First-principles data

When the reaction Hf(OtBu)4 → C16H35HfO4* + H* (by C-H scission; Hf(OtBu)4 = tetrakis(tert-butoxo)hafnium) at a full inhibitor layer of bis(dimethylamino)dimethylsilane (bound by SiMe2(NMe2)2 → SiC6H17N2* + ½ H2; 1.9 per nm²) on pristine Ru(0001) (surface cell area 1.57 nm²) is calculated with r2SCAN+rVV10 (remark: the inhibitors move aside, over an unknown barrier), the d_TS(C–H), reacting atoms is 1.60 Å, the d_TS(H–Ru), reacting atoms is 1.71 Å and the d_TS(C–Ru), reacting atoms is 2.34 Å.

We ran LAK on r2SCAN geometries on an In atom (neighbours O at 2.05, 2.07, 2.10, 2.18 and 2.28 Å; nearest metal Zn at 3.00 Å; 3.04 Å from the defect) at interstitial H (charge 0; as H on metal; nearest metals Zn at 1.7 Å, In at 2.6 Å, In at 2.8 Å, In at 3.0 Å and Ga at 3.2 Å) in reduced-density amorphous InGaZnO4 (ρ = 4.75 g cm⁻³) (remark: a learned potential made the glass; the structure isn't a minimum in HSE06; this form is never the stable one in HSE06) and found that its atomic s spin population ρ_s in the PAW sphere is -0.001 electrons, its p-orbital spin population in the atom's PAW sphere is -0.002 electrons and its d-orbital spin population in the atom's PAW sphere is 0.000 electrons.

We ran transition-state theory on rev-vdW-DF2 with r2SCAN+rVV10's prefactor on a single Co adatom on monolayer WSe2 (remark: the same calculation in r2SCAN+rVV10 missed its lab check on barriers; assumes that the spin changes freely along the path) and found that its site-to-site jump frequency per path along the easiest direction at 25 °C is 2.3e-05 s⁻¹, its site-to-site jump frequency per path along the easiest direction at 100 °C is 0.10 s⁻¹, its site-to-site jump frequency per path along the easiest direction at 250 °C is 1400 s⁻¹ and its site-to-site jump frequency per path along the easiest direction at 400 °C is 280000 s⁻¹.

We ran LDA on r2SCAN+rVV10 geometries on a substrate-free HfO2 film with a thickness of 7 cation layers, cut parallel to the (011) plane of the polar Pca21 crystal (polar axis: c, adsorbates: none) (remark: not checked against measurements; includes the effect of the field from its faces' net charge; it may have no barrier to the lower form; only metastable) and found that its surface excess energy per unit area relative to the parent crystal, averaged over both sides is 2.013 J/m² and its total energy relative to the bulk m-phase (P21/c) is 715.2 meV per cation.

We ran HSE06 on r2SCAN geometries on Co_Cd at the (111) intrinsic stacking fault in CdTe (cadmium(II) telluride) in F-43m (charge state 0) (remark: not checked against measurements) and found that its E_seg at the site nearest the fault plane, negative for binding is 0.014 eV and its minimum segregation energy among sites near the fault, negative if attractive is 0.002 eV.

When an isolated neutral Mn–Te atom pair (lowest-energy state found, zero impact parameter, as a function of c.m. collision energy) is calculated with scalar-relativistic LDA (remark: not checked against measurements), the r_min at 1000 eV is 0.615 Å and the r_min at 3000 eV is 0.4393 Å.

When the perfect 60° dislocation in AlAs in F-43m (Burgers vector 1/2⟨110⟩, line along ⟨110⟩, glide plane (111), core structure: glide set, with a 5/7 ring and a single period, dipole array with cores 20 Å apart) is calculated with dielectric-dependent r2SCAN hybrid on r2SCAN geometries (remark: the same calculation in HSE06 missed its lab check), the highest occupied level relative to the bulk VBM, over both cores (bulk band gap 2.35 eV) is 0.44 eV and the lowest unoccupied level relative to the bulk VBM (over both cores, bulk band gap 2.35 eV) is 1.89 eV.

We ran B2GP-PLYP-D3(BJ)//ωB97X-D3(BJ) on the process SnCl3(NH2)(g) + e⁻ → SnCl2(NH2)(g) + Cl⁺(g) + 2e⁻ (remark: not checked against measurements) and found that its thermochemical threshold E_th(0 K) is 16.42 eV.

When an isolated neutral Mn–Ga atom pair (state: lowest found, energy reference: free atoms) is calculated with scalar-relativistic PBE0 (remark: not checked against measurements), the interaction energy at a separation of 0.6 Å is 662.7 eV, the interaction energy at a separation of 0.7 Å is 389.6 eV, the interaction energy at a separation of 0.8 Å is 241.4 eV, the interaction energy at a separation of 0.9 Å is 151.3 eV, the interaction energy at a separation of 1 Å is 95.32 eV and the interaction energy at a separation of 1.1 Å is 61.21 eV.

We ran r2SCAN+rVV10 on a double Cl substitution at adjacent upper and lower S sites of an isolated 2H-MoS2 monolayer and found that its thermodynamically stable charge state with the Fermi level at mid-gap is 1 e.

When C bound to the Si vacancy in RuSi (ruthenium monosilicide) in Pm-3m is calculated with r2SCAN+rVV10 on rescaled r2SCAN geometries (remark: not checked against measurements), the common logarithm of the vacancy content per matrix atom that puts half of the C in C–vacancy complexes at 100 °C is -13.0, the common logarithm of the vacancy content per matrix atom that puts half of the C in C–vacancy complexes at 400 °C is -7.5 and the common logarithm of the vacancy content per matrix atom that puts half of the C in C–vacancy complexes at 800 °C is -5.0.

When ion-pair production in the gas phase (e + Ni(CO)3(N2) → CO⁺ + Ni(CO)2(N2)⁻ + e) is calculated with B2GP-PLYP-D3(BJ)//ωB97X-D3(BJ) (remark: not checked against measurements; the double hybrid and the other functionals disagree; spin-contaminated), the thermochemical threshold E_th(0 K) is 16.02 eV.

We ran PBEsol + dilute-defect thermodynamics on the V_Al defect in Zr3Al intermetallic in Pm-3m (remark: the same calculation in r2SCAN missed its lab check on diffusion in compounds) and found that its E_f^eff (300 °C, stoichiometric) is 2.26 eV, its apparent defect formation energy at 300 °C, 0.2 at.% excess Al is 2.92 eV and its apparent defect formation energy at 300 °C, 0.2 at.% excess Zr is 1.60 eV.

We ran HSE06 on r2SCAN+rVV10 geometries on Al0.75Sc0.25N, layered hexagonal, buckling suppressed by constraint, La dopant on 16.7% of cation sites (-1% biaxial strain relative to the wurtzite phase's (0001) plane, one Al28Sc12La8N48 SQS cell) (remark: not checked against measurements) and found that its film energy relative to the wurtzite-type film is 347.9 meV per formula unit.

When a surface Cu atom (bonded to 9 Cu, and to N of the adsorbate; 0.1 Å above the adsorbate-free surface's top heavy atom) beside intact adsorbed aniline on bare Cu(111) surface (coverage = 1.14/nm2) is calculated with PBEsol ΔSCF on r2SCAN+rVV10 geometries (remark: its lab check passed, but had no case like this), the Cu 2p3/2 XPS peak position on a Fermi-referenced binding-energy scale calibrated with one measured line is 932.55 eV and the Cu 2p3/2 relative binding energy (substrate line set to zero) is -0.26 eV.

We ran LAK on r2SCAN+rVV10 geometries on 2H-MoSe2 (P63/mmc) with Nb on 4.17% of the Mo sites (6.7×10²⁰ cm⁻³) (bulk layered crystal, periodic array of neutral dopants, at the undoped r2SCAN+rVV10 lattice, no spin-orbit coupling) (remark: not checked against measurements) and found that its ΔE_VBM (doped minus undoped, host cores aligned) is 0.072 eV, its retained spectral weight at the valence band maximum (VBM) is 96 %, its fraction of the valence band edge state on niobium is 3.1 %, its ΔE_CBM (doped minus undoped, host cores aligned) is 0.035 eV, its Bloch spectral weight of the CB edge is 98 % and its atom-projected weight of Nb at the conduction band edge E_C is 0.5 %.

We ran r²SCAN on interstitial H in non-crystalline In-Ga oxide of metal ratio In:Ga = 3:1 (sample #8 (180 atoms), Fermi level at the CBM, relative to ½H2) (remark: a learned potential made the glass; the activation energy is too high, to judge by measurements) and found that its formation plus migration energy for long-range diffusion, from the lowest-energy site, charge state +1 is -0.23 eV.

We ran r2SCAN+rVV10 on polar orthorhombic (Pca21) HfO2 with Sr on 6.25% of the cation sites and compensating vacancies on 3.12% of the O sites (stress-free, one quasi-random Hf30Sr2O62 cell) and found that its mean Sr charge state from Bader partitioning, positive for electron loss is 1.59 e, its mean Hf charge state from Bader partitioning, positive for electron loss is 2.72 e and its mean O charge state from Bader partitioning, positive for electron loss is -1.37 e.

We ran r2SCAN+rVV10//rev-vdW-DF2 on the dissociation of Al(CH3CH(CH2)CH3)(Me-amd)* into Al(Me-amd)* and CH3CH(CH2)CH3* on Al/Ir-terminated IrAl(110) (Me-amd: N,N'-dimethylacetamidinate) (remark: the same calculation in rev-vdW-DF2 missed its lab check) and found that its activation barrier relative to the adsorbed reactant is 0.86 eV.

When a single H atom inserted into amorphous Ti35Si22N43 (one simulation cell, energetically preferred site, three Ti atoms at 1.82, 1.90 and 2.07 Å, ZPE neglected) is calculated with PBEsol on rescaled r2SCAN geometries (remark: not checked against measurements; a learned potential made the glass), the solution energy per atom at the energetically most favourable site, relative to H2(g) is -0.62 eV.

We ran transition-state theory on r2SCAN+rVV10 on the reaction O-H* + Hf(NMe2)4 → O-Hf(NMe2)3* + HNMe2 (Hf(NMe2)4 = tetrakis(dimethylamido)hafnium) at a full inhibitor layer of dichlorodimethylsilane (bound by SiMe2Cl2 + H* → SiC2H6Cl* + HCl; 2.8 per nm²) on amorphous SiO2 film surface with an areal OH density of 4.1/nm² (10 Pa gas pressure, 1.45 nm² cell) (remark: not checked against measurements; from a constrained structure, not a true saddle; one patch of a glass that a learned potential made; the slab has a lower form; with estimated vibrations) and found that its Arrhenius activation energy of the reaction from the adsorbed state at 250 °C is 0.11 eV, its log₁₀ of the Arrhenius prefactor for the surface reaction starting from the adsorbed state, in s⁻¹, at 250 °C is 9.9, its log10 of the surface reaction rate constant relative to the adsorbed state, k in s⁻¹, T = 250 °C is 8.8, its common logarithm of the rate coefficient for the reverse process (per second) at 250 °C is 5.7 and its log10 of the reaction probability at 250 °C is -4.9.

When interstitial H next to interstitial O in diamond cubic Si in Fd-3m (charge 0, spin 1/2, about Cs symmetry, nucleus: Si with 1 H at 1.56 Å, 1 O at 1.62 Å and 2 Si at 2.30 Å, 3.02 Å from the atom with the most spin) is calculated with DD-PBE0 on HSE06 geometries (remark: this charge is never the stable one; probably depends on the cell's size), the net spin within the atom's Voronoi cell is 0.072 electrons.

When gaseous SiH(OH)2⁻ (singlet, anion of: hydridodihydroxosilicon) is calculated with ωB97X-D3(BJ), the charge on the Si atom from Hirshfeld population analysis (HPA) is -0.21 e, the Hirshfeld charge q of the H atom bonded only to the central Si is -0.18 e, the least positive Hirshfeld partial charge on a hydroxide ligand is -0.31 e and the highest Hirshfeld charge on an OH ligand is -0.30 e.

When the aqueous cleavage of the Si-O bond of Si(OH)2F-OSi(OH)3 (a cluster model of SiO2) by OH⁻ (no further explicit waters, etchant at 1 mol/L, associative path) is calculated with DLPNO-CCSD(T)/CBS//B3LYP-D4 plus ωB97M-V/SMD solvation (remark: this method missed its lab check; with so few waters the separated reactants lie too high, so the etchant seems too reactive), the maximum Gibbs energy rise from the reactants or any minimum to a later transition state at 25 °C is 37.9 kJ mol⁻¹ and the log10 k (Eyring, per bond, k in s⁻¹, 25 °C, 1 M etchant) is 6.1.

We ran r2SCAN-D4//ωB97X-D3(BJ) on the gas-phase dissociative ionization e⁻ + AsH2(iPr) → AsH2 + iPr⁺ + 2 e⁻ (remark: not checked against measurements) and found that its thermochemical threshold E_th(0 K) is 9.62 eV.

When the reaction Ta(N(CH3)2)* + H* → Ta* + HN(CH3)2* on N-terminated ε-TaN(10-11) is calculated with harmonic transition-state theory on r2SCAN+rVV10//rev-vdW-DF2 (remark: the same calculation in rev-vdW-DF2 missed its lab check on barriers; the saddle is only one stage's, and another may be higher; DFT didn't follow the whole path), the common logarithm of the rate constant of the forward reaction in s⁻¹ per site, at 200 °C and unit coverages is -15.4, the common logarithm of the rate constant of the forward reaction in s⁻¹ per site, at 300 °C and unit coverages is -10.6, the common logarithm of the rate constant of the forward reaction in s⁻¹ per site, at 400 °C and unit coverages is -7.3 and the log10(k_rev/s⁻¹) at 300 °C, per site at unit coverages is 3.4.

When Na on Zn's site in wurtzite ZnO in P63mc (charge -1, no free-carrier scattering, 1e20 defects/cm³) is calculated with r2SCAN + T-matrix and Boltzmann transport (remark: this method missed its lab check on dopants that give free carriers; the defect's scattering is probably a little low; the longest shear waves are probably too slow), the ⟨τ_ph-def⁻¹⟩ at 0.5 THz (IFC perturbation only) is 0.036 ns⁻¹ and the ⟨τ_ph-def⁻¹⟩ at 1 THz (IFC perturbation only) is 0.44 ns⁻¹.

We ran HSE on an O vacancy near the interface of HfO2/SiO2 on Si(110) (1.6 Å into the amorphous SiO2 from interface 2, the first interface of SiO2 with HfO2, at a site bonded to 2 Si) (remark: one site in one model) and found that its M_tot (spin) for charge state +2 is 0.00 Bohr magnetons and its smallest Si-Si interatomic distance across the vacant site (charge state +2) is 4.97 Å.

We ran PBEsol on r2SCAN geometries on an excess Al atom in borophosphosilicate glass with B/Si = 3/14 and P/Si = 2/14 (E_F = E_g/2 above the VBM) (remark: not checked against measurements; the glass is a bond-switching model) and found that its stable charge state q is 1 e.

When a nearest-neighbor Li_Ga–V_N pair in wurtzite gallium mononitride (overall spin moment 1 μB when the defect charge is 0, 0 μB when it is -1, metastable arrangement when it is -1) is calculated with HISS (remark: one charge is never the lowest (negative U); from an extrapolated curve; such barriers missed their lab check, and real ones can be far lower), the classical activation energy for hole capture at charge -1, from the CC diagram is 0.13 eV.

We ran CCSD(T)//ωB97X-D3(BJ) on the gas-phase DI channel e⁻ + NCl3 → 2e⁻ + NCl2⁺ + Cl (remark: not checked against measurements) and found that its thermochemical threshold E_th(0 K) is 11.45 eV.

When (cyclopentadienyl)tris(dimethylamido)hafnium adsorbed on a full inhibitor layer of bis(dimethylamino)dimethylsilane (bound by SiMe2(NMe2)2 → SiC4H12N* + C2H6N*; 1.3 per nm²), less one molecule per cell, on pristine W(110) (10 Pa gas pressure, 1.48 nm² cell) is calculated with transition-state theory on rev-vdW-DF2//r2SCAN+rVV10 (remark: not checked against measurements; with estimated vibrations), the log10(θ) at adsorption-desorption equilibrium for the intact molecule, 250 °C, reactions ignored is -1.8.